Crystal  Symmetry  Functional  Energy of formation [eV/atom]
RhCu8  I4/mmm, No. 139  DFT-PBEsol  0.0